First-principles data

Cs4HgP2 (space group R-3m), neutral antisite Hg on the P sublattice (Hg_{P}), 28-atom supercell | DFT (r2SCAN) | cell spin magnetic moment: 1 μ_B | max. atomic spin moment ms: 0.076 μ_B
Cd2HgZn3Se6 (space group P3m1), substitutional Sb on the Cd site (Sb_{Cd}) (site 2 of 2), doped with 25% antimony | DFT (LDA) (remark: doubtful) | cell spin magnetic moment: 0.301 μ_B | max. atomic spin moment ms: 0.049 μ_B